Simulation summary

At the DFT-r2SCAN level, YMn3Ga9 [C2/m] (+3% uniaxial strain along [001]) (remark: doubtful) shows an E_strained − E_unstrained of 4.229 meV atom⁻¹ and a uniaxial stress (tension positive) of 2.640 GPa.

According to PET-OMat-S (machine-learned potential), scheelite-type yttrium orthovanadate (+1.2% equibiaxial strain in (100)) has an E_strained − E_unstrained of 2.137 meV atom⁻¹ and an average in-plane stress (tensile positive) of 2.321 GPa.

According to MACE-MPA-0 (machine-learned potential), V2WSi6 [C222] (+2% axial strain in the [001] direction) has an E_strained − E_unstrained of 6.283 meV atom⁻¹ and a uniaxial stress (tension positive) of 7.667 GPa.

At the DFT-PBEsol level, WCo7 [Fm-3m] (-1% equibiaxial strain in (001)) shows an E_strained − E_unstrained of 1.860 meV atom⁻¹ and an average in-plane stress (tensile positive) of -2.847 GPa.

According to PET-OMAD-S (machine-learned potential), zinc sulfide (ZnS) [P3m1] (-2% equibiaxial strain in (10-10)) has an E_strained − E_unstrained of 6.583 meV atom⁻¹ and an average in-plane stress (tensile positive) of -2.771 GPa.

At the PET-MAD-S 1.6 (machine-learned potential) level, Ta4Nb7 [P-1] (-1.5% biaxial strain in (001), no Poisson relaxation) shows an E_strained − E_unstrained of 6.245 meV atom⁻¹ and an average in-plane stress (tensile positive) of -3.702 GPa.

At the PET-MAD-S 1.6 (machine-learned potential) level, Ni2AuCuIn8 [P422] (+1.5% shear, axes [001] and [110]) shows an E_strained − E_unstrained of 0.164 meV atom⁻¹ and a shear component of the stress tensor of 0.165 GPa.

At the PET-OMAD-S (machine-learned potential) level, cupric oxide (CuO) [P4_2/mmc] (+2.25% biaxial strain in (110), no Poisson relaxation) shows an E_strained − E_unstrained of 12.07 meV atom⁻¹ and an average in-plane stress (tensile positive) of 7.667 GPa.

At the DFT-PBEsol level, D019 Fe3Ga (+2% axial strain in the [0001] direction) shows an E_strained − E_unstrained of 3.595 meV atom⁻¹ and a uniaxial stress (tension positive) of 5.572 GPa.

At the PET-OMat-S (machine-learned potential) level, CeNi2P2 [I4/mmm] (+0.8% equibiaxial strain in (100)) shows an E_strained − E_unstrained of 1.287 meV atom⁻¹ and an average in-plane stress (tensile positive) of 1.772 GPa.

At the PET-OMat-S (machine-learned potential) level, CsAgS3 [C2/c] (+2% equibiaxial strain in (001)) shows an E_strained − E_unstrained of 1.131 meV atom⁻¹ and an average in-plane stress (tensile positive) of 0.293 GPa.

At the DFT-PBEsol level, Pd2AuAgSn4 [P-3m1] (uniaxial [0001] strain of +1.5%, laterally clamped) (remark: doubtful) shows an E_strained − E_unstrained of 1.851 meV atom⁻¹.

According to CHGNet 0.3.0 (machine-learned potential), AgCuHgGeSe4 [Ama2] (uniaxial [100] strain of +2.4%, laterally clamped) has an E_strained − E_unstrained of 2.398 meV atom⁻¹ and a uniaxial stress (tension positive) of 1.299 GPa.

At the PET-MAD-S 1.6 (machine-learned potential) level, Ca3Cu2O5 [Immm] (+1% equibiaxial strain in (010)) shows an E_strained − E_unstrained of 1.727 meV atom⁻¹ and an average in-plane stress (tensile positive) of 2.212 GPa.

According to GFN1-xTB (tight binding), TiMoS4 [P-6m2] (-1% biaxial strain in the (0001) plane) (remark: doubtful: it relaxed to a cell whose proportions differ from the given one's by over 8%) has an E_strained − E_unstrained of 1.805 meV atom⁻¹ and an average in-plane stress (tensile positive) of -1.890 GPa.

According to DFT-HSE06, Ag6AsPO8 [R3] (-1.5% equibiaxial strain in (10-10)) (remark: doubtful) has an E_strained − E_unstrained of 1.524 meV atom⁻¹ and an average in-plane stress (tensile positive) of -0.880 GPa.

At the SevenNet-l3i5+D3(BJ) (machine-learned potential) level, yttrium oxyiodide (YOI) [R-3m] (-2.4% equibiaxial strain in (0001)) shows an E_strained − E_unstrained of 11.26 meV atom⁻¹ and an average in-plane stress (tensile positive) of -3.416 GPa.

At the DFT-r2SCAN level, W3MoO12 [Pmmm] (+1.6% biaxial strain in the (010) plane, other dimensions held) shows an E_strained − E_unstrained of 11.47 meV atom⁻¹ and an average in-plane stress (tensile positive) of 8.599 GPa.

At the r2SCAN+D3(BJ) level, Hf2TiS4Se2 [Cm] (-0.5% equibiaxial strain in (001)) shows an E_strained − E_unstrained of 0.690 meV atom⁻¹ and an average in-plane stress (tensile positive) of -0.863 GPa.

At the PET-OMat-S (machine-learned potential) level, Mg2CoSn [P6_3/mmc] (+1% biaxial strain in (0001), no Poisson relaxation) shows an E_strained − E_unstrained of 2.329 meV atom⁻¹ and an average in-plane stress (tensile positive) of 1.981 GPa.

According to DFT (LDA), Sr4Te3 [R-3m] (-2.4% axial strain in the [1-100] direction) (remark: doubtful: this method may have relaxed the cell to another structure than the given one) has an E_strained − E_unstrained of -2.911 meV atom⁻¹ and a uniaxial stress (tension positive) of -0.418 GPa.

According to PET-OMat-S (machine-learned potential), PtFe4Ni3 [C2] (+1.5% axial strain in the [100] direction) has an E_strained − E_unstrained of 1.771 meV atom⁻¹ and a uniaxial stress (tension positive) of 3.051 GPa.

According to PET-OMat-S (machine-learned potential), titanium monoselenide (TiSe) [Pnma] (-1.6% axial strain in the [001] direction) has an E_strained − E_unstrained of 1.703 meV atom⁻¹ and a uniaxial stress (tension positive) of -1.863 GPa.

At the DFT-HSE06 level, CdHg4SeTe4 [Imm2] (-3% equibiaxial strain in (001)) shows an E_strained − E_unstrained of 8.690 meV atom⁻¹ and an average in-plane stress (tensile positive) of -1.393 GPa.

According to GFN1-xTB (tight binding), Pb3CdTe4 [R-3m] (-1.2% equibiaxial strain in (0001)) has an E_strained − E_unstrained of 1.899 meV atom⁻¹ and an average in-plane stress (tensile positive) of -0.835 GPa.

According to DFT-r2SCAN, Ga2SeTe2 [Imm2] (+2.25% axial strain in the [100] direction) has an E_strained − E_unstrained of 3.029 meV atom⁻¹ and a uniaxial stress (tension positive) of 1.412 GPa.

At the GFN1-xTB (tight binding) level, Pb3CdSe4 [P4/mmm] (+1% equibiaxial strain in (100)) shows an E_strained − E_unstrained of 1.909 meV atom⁻¹ and an average in-plane stress (tensile positive) of 1.191 GPa.

According to TM, AgPS [Pnma] (+3% shear, axes [010] and [100]) has an E_strained − E_unstrained of -0.424 meV atom⁻¹ and a shear component of the stress tensor of -0.179 GPa.

At the EAM (force field) level, Ni3Cu5 [P4mm] (-1% axial strain in the [110] direction) shows an E_strained − E_unstrained of 0.614 meV atom⁻¹ and a uniaxial stress (tension positive) of -1.736 GPa.

According to BEEF-vdW, Cr3WTi2C6 [C2/m] (-4.5% uniaxial strain along [010]) (remark: doubtful) has an E_strained − E_unstrained of 21.19 meV atom⁻¹ and a uniaxial stress (tension positive) of -16.87 GPa.

According to PET-OMat-S (machine-learned potential), Hf4FeCu3 [Pmmm] (+1.6% equibiaxial strain in (001)) has an E_strained − E_unstrained of 5.095 meV atom⁻¹ and an average in-plane stress (tensile positive) of 3.013 GPa.

According to GAM, MgHg3S4 [R3m] (+4.5% equibiaxial strain in (11-20)) has an E_strained − E_unstrained of 25.04 meV atom⁻¹ and an average in-plane stress (tensile positive) of 3.315 GPa.